First-principles data

| Crystal | System | Functional | Remark | Result |
|---|---|---|---|---|
| clean Mo(110) | reaction MoCl5 → MoCl4* + Cl* at a full inhibitor layer of bis(dimethylamino)dimethylsilane (bound by SiMe2(NMe2)2 → SiC6H17N2* + ½ H2; 2.0 per nm²), less one molecule per cell,, 1.54 nm² cell, gas at 10 Pa | transition-state theory on optB88-vdW//r2SCAN+rVV10 | not checked against measurements; an upper limit; with estimated vibrations | log10 of the reaction probability per collision (400 °C) 0.0 |
| clean W(110) | reaction Mo(C6H6)2 → C12H11Mo* + H* (by C-H scission) at a full inhibitor layer of butanethiol (bound by BuSH → C4H9* + S* + ½ H2; 2.7 per nm²), 1.48 nm² cell, gas at 10 Pa | transition-state theory on rev-vdW-DF2//r2SCAN+rVV10 | not checked against measurements; a structure isn't fully relaxed; from a constrained structure, not a true saddle; the inhibitors move aside, over an unknown barrier; the top may be a constrained point on the way into the layer; the true top may be higher; with estimated vibrations | log10 of the reaction probability per collision (250 °C) -15.5 |
| clean TiN(100) | reaction [C2H3O2]* + Mo(C6H6)2 → [C2H3O2]Mo(C6H6)* + C6H6 at a full inhibitor layer of acetic acid (bound by AcOH → C2H3O2* + ½ H2; 5.6 per nm²), less one molecule per cell,, 1.78 nm² cell, gas at 10 Pa | transition-state theory on r2SCAN+rVV10 | not checked against measurements; a structure isn't fully relaxed; from a constrained structure, not a true saddle; with estimated vibrations | log10 of the reaction probability per collision (250 °C) -29.0 |
| bare Ru(0001) | reaction HfCp(NMe2)3 → C11H22HfN3* + H* (by C-H scission; HfCp(NMe2)3 = (cyclopentadienyl)tris(dimethylamido)hafnium) at a full inhibitor layer of CF3COOH (bound by CF3COOH → C2O2F3* + ½ H2; 6.3 per nm²), 1.57 nm² cell, gas at 10 Pa | transition-state theory on r2SCAN+rVV10 | not checked against measurements; from a constrained structure, not a true saddle; the inhibitors move aside, over an unknown barrier; with estimated vibrations | log10 of the reaction probability per collision (250 °C) -48.1 |